Relaxed structures from a DFT study of Al on Ga's site next to Ti on Ga's site in Ga2O3 (C2/m); on the Ga site with 6 O at 1.94 to 2.07 Å

They can include metastable forms, forms that only their symmetry keeps from distorting, and reference structures, such as a clean host or a free molecule. Many lattices were held, and may come from another functional. Learned potentials proposed many of the starting structures, and made any amorphous part.

A supercell with the defect (1 Al, 66 Ga, 102 O and 1 Ti atoms, charge +1), relaxed in r2SCAN:
170
Lattice="-3.3507 -4.5598 -11.2842 -1.3888 -12.1593 5.641 -10.8679 6.0797 -5.6454" pbc="T T T"
Ga -13.53 1.52 -15.267
O -13.052 -4.556 -13.489
O -13.039 -1.514 -13.493
O -13.056 1.517 -13.494
Ga -10.17 -3.038 -12.95
Ga -10.211 -0.011 -12.953
O -9.178 -4.557 -12.652
O -9.171 -1.504 -12.667
Ga -13.393 -6.078 -12.332
Ga -13.392 -3.033 -12.332
Ga -13.415 0 -12.332
O -11.51 -6.078 -11.639
O -5.392 -4.555 -11.641
O -11.503 -3.035 -11.643
O -11.516 0.006 -11.642
O -13.568 -7.6 -10.927
O -7.443 -6.084 -10.923
O -13.563 -4.559 -10.928
O -7.443 -3.033 -10.924
O -13.564 -1.517 -10.931
Ga -11.692 -10.631 -10.25
Ga -11.684 -7.593 -10.244
Ga -5.559 -6.088 -10.239
Ga -11.674 -4.564 -10.235
Ga -5.558 -3.052 -10.23
Ga -11.679 -1.521 -10.238
Ga -11.688 1.522 -10.236
O -9.775 -7.591 -9.915
O -3.655 -6.083 -9.911
O -9.764 -4.568 -9.9
O -9.764 -1.516 -9.926
O -9.768 1.526 -9.936
Ga -8.784 -9.101 -9.665
Ga -8.764 -6.083 -9.597
Ga -8.782 -3.041 -9.615
Ga -8.784 0.006 -9.612
O -12.024 -12.151 -9.087
O -12.02 -9.116 -9.075
O -5.927 -7.613 -9.082
O -12.022 -6.087 -9.07
O -5.926 -4.57 -9.077
O -12.023 -3.042 -9.081
O -5.917 -1.522 -9.086
O -12.026 0 -9.082
O -12.039 3.04 -9.084
O -8.345 -12.106 -7.866
O -8.374 -9.087 -7.827
O -8.341 -6.151 -7.809
O -8.3 -3.05 -7.845
O -8.299 -0.001 -7.847
Ga -5.393 -10.635 -7.321
Ga -11.579 -9.085 -7.302
Ga -5.462 -7.6 -7.306
Ga -11.541 -6.093 -7.297
Ga -5.446 -4.564 -7.305
Ga -11.557 -3.046 -7.306
Ga -5.445 -1.521 -7.306
Ga -11.559 -0.003 -7.306
Ga -11.568 3.038 -7.31
O -4.437 -12.164 -7.008
O -10.569 -10.635 -7.016
O -4.439 -9.104 -7.008
O -10.513 -7.609 -6.998
O -4.457 -6.088 -7.011
O -10.561 -4.565 -7.007
O -4.453 -3.044 -7.019
O -10.563 -1.524 -7.016
O -10.566 1.521 -7.021
O -10.576 4.561 -7.017
Ti -8.667 -10.618 -6.76
Ga -8.674 -13.714 -6.665
Ga -8.659 -4.574 -6.696
Ga -2.544 -3.043 -6.691
Ga -8.659 -1.526 -6.686
Ga -8.662 1.521 -6.687
Al -8.68 -7.566 -6.637
O -6.797 -13.648 -6.018
O -6.785 -10.626 -6.044
O -12.904 -9.119 -6.005
O -6.843 -7.624 -6.042
O -12.896 -6.089 -6.009
O -6.788 -4.579 -6.002
O -6.777 -1.523 -5.998
O -6.773 1.525 -6.007
O -8.837 -12.119 -5.298
O -8.848 -9.084 -5.324
O -8.844 -6.144 -5.303
O -2.705 -4.562 -5.287
O -8.829 -3.05 -5.286
O -2.706 -1.523 -5.291
O -8.825 0.001 -5.287
O -8.831 3.044 -5.288
Ga -6.938 -12.168 -4.588
Ga -6.937 -9.101 -4.6
Ga -13.081 -7.595 -4.597
Ga -6.953 -6.076 -4.603
Ga -6.95 -3.037 -4.593
Ga -6.94 0.001 -4.597
Ga -6.944 3.04 -4.607
O -5.045 -15.196 -4.277
O -5.039 -12.156 -4.285
O -5.037 -9.119 -4.29
O -11.172 -7.597 -4.273
O -5.045 -6.087 -4.283
O -11.161 -4.56 -4.271
O -5.042 -3.044 -4.276
O -11.162 -1.519 -4.27
O -5.032 -0.001 -4.276
O -11.162 1.517 -4.272
Ga -4.042 -13.678 -3.984
Ga -4.038 -10.638 -3.988
Ga -10.173 -9.11 -3.981
Ga -4.039 -7.6 -3.99
Ga -10.17 -6.082 -3.979
Ga -4.047 -4.564 -3.989
Ga -10.163 -3.04 -3.98
Ga -4.042 -1.525 -3.984
Ga -10.16 0 -3.982
Ga -10.169 3.04 -3.982
O -7.299 -10.63 -3.464
O -7.298 -7.598 -3.447
O -7.31 -4.565 -3.442
O -7.297 -1.516 -3.435
O -7.289 1.527 -3.441
O -3.573 -13.685 -2.21
O -3.57 -10.644 -2.214
O -9.691 -9.118 -2.212
O -3.569 -7.605 -2.216
O -9.698 -6.079 -2.205
O -3.572 -4.564 -2.214
O -9.696 -3.039 -2.204
O -3.57 -1.523 -2.209
O -3.572 1.525 -2.205
Ga -6.831 -10.639 -1.678
Ga -6.83 -7.599 -1.671
Ga -6.833 -4.561 -1.668
Ga -6.822 -1.52 -1.661
O -5.835 -12.159 -1.39
O -5.833 -9.12 -1.381
O -5.834 -6.081 -1.366
O -11.968 -4.557 -1.372
O -5.832 -3.046 -1.373
Ga -3.922 -12.164 -1.054
Ga -3.919 -9.128 -1.062
Ga -3.919 -6.083 -1.064
Ga -3.923 -3.043 -1.054
Ga -10.058 -7.598 -1.049
Ga -10.058 -4.557 -1.048
Ga -3.921 -0.011 -1.049
O -2.032 -9.122 -0.361
O -8.162 -7.595 -0.358
O -2.034 -6.082 -0.36
O -8.165 -4.561 -0.354
O -2.038 -3.045 -0.36
O -4.088 -10.641 0.347
O -4.084 -7.6 0.34
O -10.225 -6.077 0.358
O -4.087 -4.566 0.351
Ga -2.2 -10.639 1.038
Ga -2.196 -7.601 1.036
Ga -2.196 -4.563 1.035
O -6.421 -9.123 1.376
O -6.423 -6.07 1.392
Ga -5.438 -7.603 1.597
Ga -5.419 -10.646 1.655
O -2.565 -12.152 2.202
O -2.572 -9.112 2.201
O -2.573 -6.08 2.206
Ga -2.093 -12.158 3.976
Ga -2.088 -9.118 3.972
